Calculated properties

| formula | space group | system | functional | remark | result |
|---|---|---|---|---|---|
| ordered Hf<sub>0.75</sub>Ti<sub>0.25</sub>O<sub>2</sub> | P-43m | neutral Ti<sub>i</sub>, calculated in a cell of 24 atoms | HSE06 | - | maximum displacement of a host atom from its unrelaxed position 0.107 Å |
| RuLa<sub>3</sub> | Pnma | Co<sub>Ru</sub>, 1 out of 8 | r2SCAN | - | density of states within about 0.4 eV of the Fermi energy 1.058 states/eV per atom |
| (10-10) SrSiV<sub>2</sub>O<sub>8</sub> surface | P-3 | 4.6-Å-thick slab | HISS | doubtful: it includes the strain energy of another functional's geometry | γ<sub>surf</sub> 0.9 J/m² |
| Cr<sub>3</sub>Ti<sub>2</sub>Hf<sub>2</sub>N<sub>7</sub> | R3m | C<sub>N</sub> (site 6 of 7), doped with 4.76% carbon | PBEsol | - | density of states within about 0.4 eV of the Fermi energy 0.328 states/eV per atom; near-E<sub>F</sub> spin polarization -20.58 %; net μ<sub>spin</sub> per cell 17.3 Bohr magnetons; largest local magnetic moment (spin contribution) 1.955 Bohr magnetons |